Crystal & Space group & Theory & Result \\
\hline
hexagonal Nb$_{4}$SnB$_{2}$As & P$\bar{6}$m2, No. 187 & DFT-r2SCAN & resistivity times mean free path along worst axis 23.2 ×10⁻¹⁶ Ω m² \\
MgFe2Al9 & P6/mmm & DFT-r2SCAN & largest spin moment within a sphere 1.04 μB \\
tetragonal KPdPS$_{4}$ & I4/mcm, No. 140 & r2SCAN+rVV10 & energy above hull 0.0 meV/atom; cohesive energy 3.76 eV/atom; density 2.73 g/cm³ \\
tetragonal ScZrAs & P4/nmm, No. 129 & DFT-r2SCAN & plasma frequency 3.58 eV; rms Fermi velocity 3.31 ×10⁵ m/s; resistivity times mean free path 13.6 ×10⁻¹⁶ Ω m²; lowest plasma frequency 2.13 eV; highest plasma frequency 4.12 eV; resistivity times mean free path along best axis 10.5 ×10⁻¹⁶ Ω m² \\
rhombohedral Ta$_{2}$Mn$_{3}$Os & R$\bar{3}$m, No. 166 & DFT-r2SCAN & sizes of spin moments (with spin-orbit coupling, Mn) 2.53 μB \\
tetragonal TbMn$_{4}$Al$_{8}$ & I4/mmm, No. 139 & DFT-r2SCAN & largest spin moment within a sphere without 4f moments 2.75 μB; best other order less best altermagnet -66 meV per magnetic atom \\
tetragonal Y$_{2}$Rh$_{5}$InGe$_{2}$ & P4/mbm, No. 127 & DFT-r2SCAN & nearest neighbours (Rh–Ge) 2.46 Å; nearest neighbours (Y–Ge) 2.79 Å; nearest neighbours (Rh–In) 2.83 Å \\
monoclinic CrHBr$_{4}$ & C2/c, No. 15 & r2SCAN+U+rVV10 & quadrupole coupling size (H) 0.032 MHz; highest NQR line (H) 0.025 MHz \\